First-principles data

Calculations on a wurtzite AlN(0001) thin-film capacitor with its top and bottom Mo(110) electrodes shorted together (8 cation planes thick, bcc Mo strained to fit the film, abrupt single-domain model, planes counted from the interface that the polarization points away from) with r²SCAN+rVV10 (remark: not checked against measurements) yield a mean cation Bader charge in cation plane 1 of 2.38 e, a mean cation Bader charge in cation plane 2 of 2.40 e, a mean cation Bader charge in cation plane 3 of 2.40 e, a mean cation Bader charge in cation plane 4 of 2.40 e, a mean cation Bader charge in cation plane 5 of 2.40 e and a mean cation Bader charge in cation plane 6 of 2.40 e. Calculations on a shorted metal-ferroelectric-metal structure of Pca2_1 Hf0.5Zr0.5O2(111) with Ru(0001) as top and bottom electrodes (6 cation planes thick, ordered alloy, hcp Ru strained to fit the film, abrupt single-domain model, polarization counted from cubic fluorite, with 1/2 O removed for each outermost cation at its top interface, polarized away from the top interface, planes counted from the interface that the polarization points away from) with r²SCAN+rVV10 (remark: not checked against measurements) yield a mean cation Bader charge in cation plane 1 of 2.40 e, a mean cation Bader charge in cation plane 2 of 2.67 e, a mean cation Bader charge in cation plane 3 of 2.67 e, a mean cation Bader charge in cation plane 4 of 2.67 e, a mean cation Bader charge in cation plane 5 of 2.67 e and a mean cation Bader charge in cation plane 6 of 2.51 e. With r²SCAN+rVV10, we obtain for a SrRuO3/t-PbTiO3 (P4mm)/SrRuO3 (001) junction with RuO2-terminated electrodes at zero bias (short circuit) (17-cation-layer film, PbO termination, biaxial epitaxial strain of -2%, SrRuO3 (cubic perovskite) strained to the film lattice, abrupt monodomain model, polarization pointing from the first layer to the last) (remark: not checked against measurements) a mean cation Bader charge in cation plane 1 of 1.46 e, a mean cation Bader charge in cation plane 2 of 2.28 e, a mean cation Bader charge in cation plane 3 of 1.43 e, a mean cation Bader charge in cation plane 4 of 2.28 e, a mean cation Bader charge in cation plane 5 of 1.43 e and a mean cation Bader charge in cation plane 6 of 2.28 e. With r²SCAN+rVV10, we obtain for a short-circuited WN(0001)/AlN(0001)/WN(0001) capacitor with a wurtzite film and N-terminated electrodes (NiAs-structure WN strained onto a film of 8 cation planes, atomically abrupt contacts, single-domain state, plane numbering follows the polarization direction) (remark: not checked against measurements; an electrode reconstructed) a mean cation Bader charge in cation plane 1 of 2.40 e, a mean cation Bader charge in cation plane 2 of 2.40 e, a mean cation Bader charge in cation plane 3 of 2.40 e, a mean cation Bader charge in cation plane 4 of 2.40 e, a mean cation Bader charge in cation plane 5 of 2.40 e and a mean cation Bader charge in cation plane 6 of 2.40 e. Calculations on a SrRuO3/t-BaTiO3 (P4mm)/SrRuO3 (001) junction with SrO-terminated electrodes at zero bias (short circuit) (21 cation planes thick, ending in TiO2, cubic perovskite SrRuO3 strained to fit the film, abrupt single-domain model, planes counted from the interface that the polarization points away from) with r²SCAN+rVV10 (remark: not checked against measurements) yield a mean cation Bader charge in cation plane 1 of 2.30 e, a mean cation Bader charge in cation plane 2 of 1.56 e, a mean cation Bader charge in cation plane 3 of 2.30 e, a mean cation Bader charge in cation plane 4 of 1.56 e, a mean cation Bader charge in cation plane 5 of 2.30 e and a mean cation Bader charge in cation plane 6 of 1.56 e. With r²SCAN+rVV10, we obtain for a wurtzite Al0.67Sc0.33N(0001) thin-film capacitor with its top and bottom Pt(111) electrodes shorted together (8 cation planes thick, ordered alloy with zigzag chains of the rarer cation, fcc Pt strained to fit the film, abrupt single-domain model, with Si in place of all the outermost cations at its top interface, polarized away from the top interface, planes counted from the interface that the polarization points away from) (remark: not checked against measurements) a mean cation Bader charge in cation plane 1 of 2.81 e, a mean cation Bader charge in cation plane 2 of 2.24 e, a mean cation Bader charge in cation plane 3 of 2.23 e, a mean cation Bader charge in cation plane 4 of 2.23 e, a mean cation Bader charge in cation plane 5 of 2.22 e and a mean cation Bader charge in cation plane 6 of 2.23 e. Calculations on a shorted metal-ferroelectric-metal structure of Pca2_1 Hf0.5Zr0.5O2(001) with Mo(110) as top and bottom electrodes (8 cation planes thick, ordered alloy, bcc Mo strained to fit the film, abrupt single-domain model, polarization counted from cubic fluorite, with W in place of all the outermost cations and 1 O added for each outermost cation at its top interface, polarized toward the top interface, planes counted from the interface that the polarization points away from) with r²SCAN+rVV10 (remark: not checked against measurements) yield a mean cation Bader charge in cation plane 1 of 2.45 e, a mean cation Bader charge in cation plane 2 of 2.67 e, a mean cation Bader charge in cation plane 3 of 2.67 e, a mean cation Bader charge in cation plane 4 of 2.67 e, a mean cation Bader charge in cation plane 5 of 2.67 e and a mean cation Bader charge in cation plane 6 of 2.67 e. With r²SCAN+rVV10, we obtain for a ferroelectric Pca2_1 Hf0.5Zr0.5O2(001) film sandwiched between Ti-terminated TiN(111) electrodes under short-circuit conditions (8 cation planes thick, ordered alloy, rock-salt TiN strained to fit the film, abrupt single-domain model, polarization counted from cubic fluorite, with 1 O removed for each outermost cation at its top interface, polarized away from the top interface, planes counted from the interface that the polarization points away from) (remark: not checked against measurements; the film became distorted at an interface) a mean cation Bader charge in cation plane 1 of 1.59 e, a mean cation Bader charge in cation plane 2 of 2.67 e, a mean cation Bader charge in cation plane 3 of 2.67 e, a mean cation Bader charge in cation plane 4 of 2.67 e, a mean cation Bader charge in cation plane 5 of 2.67 e and a mean cation Bader charge in cation plane 6 of 2.64 e. With r²SCAN+rVV10, we obtain for a short-circuited Ag(001)/KNbO3(001)/Ag(001) capacitor with a tetragonal P4mm film (17 cation planes thick, ending in NbO2, fcc Ag strained to fit the film, abrupt single-domain model, polarity named as it started, planes counted from the interface that the polarization points away from) (remark: not checked against measurements; the film lost most of its polarization as it relaxed) a mean cation Bader charge in cation plane 1 of 2.68 e, a mean cation Bader charge in cation plane 2 of 0.83 e, a mean cation Bader charge in cation plane 3 of 2.80 e, a mean cation Bader charge in cation plane 4 of 0.83 e, a mean cation Bader charge in cation plane 5 of 2.82 e and a mean cation Bader charge in cation plane 6 of 0.83 e. Calculations on a slab of Pca2_1 Hf0.5Zr0.5O2(111) in contact on both sides with the (111) surface of short-circuited rhodium electrodes (6 cation planes thick, ordered alloy, fcc Rh strained to fit the film, abrupt single-domain model, polarization counted from cubic fluorite, polarized from bottom to top, with one O vacancy just above cation plane 5 from the bottom (by its place in the cubic fluorite), on a site that is fourfold in the bulk, one per 45 Å², neutral cell, planes counted from the interface that the polarization points away from) with r²SCAN+rVV10 (remark: not checked against measurements) yield a mean cation Bader charge in cation plane 1 of 2.59 e, a mean cation Bader charge in cation plane 2 of 2.67 e, a mean cation Bader charge in cation plane 3 of 2.67 e, a mean cation Bader charge in cation plane 4 of 2.67 e, a mean cation Bader charge in cation plane 5 of 2.64 e and a mean cation Bader charge in cation plane 6 of 2.43 e. With r²SCAN+rVV10, we obtain for a shorted metal-ferroelectric-metal structure of Pca2_1 Hf0.5Zr0.5O2(001) with W(110) as top and bottom electrodes (8 cation planes thick, ordered alloy, bcc W strained to fit the film, abrupt single-domain model, polarization counted from cubic fluorite, with Al in place of all the outermost cations and 1/2 O removed for each outermost cation at its top interface, polarized away from the top interface, planes counted from the interface that the polarization points away from) (remark: not checked against measurements) a mean cation Bader charge in cation plane 1 of 2.34 e, a mean cation Bader charge in cation plane 2 of 2.66 e, a mean cation Bader charge in cation plane 3 of 2.67 e, a mean cation Bader charge in cation plane 4 of 2.67 e, a mean cation Bader charge in cation plane 5 of 2.67 e and a mean cation Bader charge in cation plane 6 of 2.67 e. With r²SCAN+rVV10, we obtain for a short-circuited TiB2(0001)/GaN(0001)/TiB2(0001) capacitor with a wurtzite film and B-terminated electrodes (AlB2-structure TiB2 strained onto a film of 8 cation planes, atomically abrupt contacts, single-domain state, plane numbering follows the polarization direction) (remark: not checked against measurements; the electrode is strained by up to 5.2%) a mean cation Bader charge in cation plane 1 of 1.62 e, a mean cation Bader charge in cation plane 2 of 1.61 e, a mean cation Bader charge in cation plane 3 of 1.62 e, a mean cation Bader charge in cation plane 4 of 1.62 e, a mean cation Bader charge in cation plane 5 of 1.62 e and a mean cation Bader charge in cation plane 6 of 1.62 e. With r²SCAN+rVV10, we obtain for a zero-bias junction of w-Al0.75Sc0.25N(0001) with Si-terminated CoSi2(111) on both sides (8 cation planes thick, ordered alloy with zigzag chains of the rarer cation, fluorite-type CoSi2 strained to fit the film, abrupt single-domain model, planes counted from the interface that the polarization points away from) (remark: not checked against measurements; an electrode reconstructed) a mean cation Bader charge in cation plane 1 of 2.26 e, a mean cation Bader charge in cation plane 2 of 2.26 e, a mean cation Bader charge in cation plane 3 of 2.27 e, a mean cation Bader charge in cation plane 4 of 2.27 e, a mean cation Bader charge in cation plane 5 of 2.26 e and a mean cation Bader charge in cation plane 6 of 2.26 e.